Simulation summary

Formula	Symmetry	System	Functional	Remark	Result
clean Si(111)-2×2 with adatoms	-	band of the bend of SiH bonded to four Si (2 modes per cell) at the reacting site after the step BH3(g) → BH2* + H* (at an adatom and the nearest rest atom (bare Si and bare Si)), 1.5 nm² cell	rev-vdW-DF2	the product may have lower forms	harmonic wavenumber (intensity-weighted mean) 543 cm-1
amorphous indium gallium zinc oxide (In:Ga:Zn = 4:1:1 in atomic ratio) with interstitial hydrogen	-	charge -1, as a hydroxyl whose O is bonded to Zn at 1.92 Å, In at 2.26 Å, with the next O 1.97 Å from H	DFT-r2SCAN	a learned potential made the glass; this method's wavenumbers just missed their lab check	harmonic O-H stretch wavenumber 3570 cm-1; O-H bond length 0.974 Å; Bader charge of H 0.60 e
Mo	Im-3m	free-standing 1.64 nm diameter [111] nanowire, 37 atoms per repeat	RPBE on rescaled r2SCAN geometries	this method missed its lab check on elements' work functions	work function 4.20 eV
aqueous [Au(CH2N5)(H2O)]	-	linear, singlet, ligand bound by 1 ring N; ligand, in any protonation state: 5-aminotetrazolate	B3LYP-D4/C-PCM with no outer waters	-	O-H bond length of the most positive H 0.974 Å; zero-point energy 204.8 kJ/mol; coordination number of Au 2
dehydrated amorphous SiO2 surface exposing strained silicon atoms and bearing 1.4 free OH groups per square nanometer	-	F atom (bonded to Si of the surface) of reacted XeF2 (split into FXe (on O) and F (on Si)), coverage 0.69 per nm²	HSE06 ΔSCF on r2SCAN+rVV10 geometries	its lab check passed, but had no case like this; one small patch, and a learned potential made the glass; the surface is metastable, as it has a lower form; other products may be lower	core-level F 1s binding energy (from the vacuum level of the adsorbate-free surface, calibrated to one measured line) 692.75 eV
amorphous MoO3 slab with a surface OH density of 4.1 per nm², modeling the native oxide on molybdenum	-	aniline adsorbed, 1.46 nm² cell	r2SCAN+rVV10	an electron probably moves on adsorption; one patch of a glass that a learned potential made; the adsorbed molecule is an ion	change in the cell's dipole moment on adsorption (positive if its positive end points outward) 0.72 e Å; zero-point correction to the adsorption energy 0.03 eV; harmonic entropy of adsorption (250 °C, 1 bar) -161 J/(mol K)
MgO	-	Na at an interstitial site, in the growth that favours it most, with chemical potentials relative to the elements of 0 eV for Na	r2SCAN with HSE06 band edges + a hydrogenic model with r2SCAN's band mass	a lower state may be missing; not checked against measurements	formation energy with Fermi level at valence band top (charge 0) 9.56 eV
Ru(EtCp)(dmpd) adsorbed on Ru(0001) precovered with 7.5 NH per nm²	-	1.59 nm² cell, dmpd: 2,4-dimethylpentadienyl	rev-vdW-DF2	-	net Bader charge on the adsorbate -0.08 e; work function change on adsorption 0.24 eV; highest harmonic wavenumber of the adsorbate 3130 cm-1